crystal, space group, case, theory, result
Ba1 I5 In3, Cmcm, hydrogen at an interstitial site, "the study of a defect (r²SCAN+rVV10, against HSE06's band edges)", H⁺ interstitial formation energy at the valence band edge 1.37 eV
Ba2SmInTe5, Cmc21, interstitial H, "the study of a defect (r²SCAN+rVV10, against HSE06's band edges)", "H⁺ interstitial formation energy at the valence band edge 0.90 eV; defect formation energy for a midgap Fermi level, minimized over the allowed atomic chemical potentials 1.58 eV"
Ca2BiF, P21/c, interstitial H, "the study of a defect (r²SCAN+rVV10, against HSE06's band edges)", H⁺ interstitial formation energy at the valence band edge 0.55 eV